Computed values

According to HSE06 hybrid DFT, Tm2Te4SO14 (P-1, No. 2) (remark: 4f levels left out) has a theoretical electronic band gap of 4.9 eV.